DFT results

r2SCAN with HSE06 band edges gives the H(i) defect in orthorhombic CuAlSeS (space group I2_12_12_1) a transition level above valence band (+1/0) of 1.07 eV, a transition level below conduction band (+1/0) of 1.56 eV, a transition level above valence band (0/-1) of 1.13 eV and a transition level below conduction band (0/-1) of 1.50 eV.
DD-RSH-CAM predicts that F on O's site in Sr2TiO3F2 (space group P4/nmm) (site 4f at 0.75 0.25 0.29) (remark: further charges may be stable) has a transition level above valence band (+1/0) of 4.66 eV and a transition level below conduction band (+1/0) of 1.49 eV.
HSE06 gives the Sr(i) defect in monoclinic Sr5Ti2N6 (space group C2/c) (remark: further charges may be stable) a transition level above valence band (+2/+1) of 2.21 eV and a transition level below conduction band (+2/+1) of 0.38 eV.
DD-RSH-CAM gives the Sn(i) defect in orthorhombic ordered Sn0.75Ge0.25O2 (space group Immm) (remark: further charges may be stable) a transition level above valence band (+4/+2) of 2.73 eV, a transition level below conduction band (+4/+2) of 1.47 eV, a transition level above valence band (+2/+1) of 4.12 eV, a transition level below conduction band (+2/+1) of 0.08 eV, a transition level above valence band (+1/0) of 4.18 eV and a transition level below conduction band (+1/0) of 0.02 eV.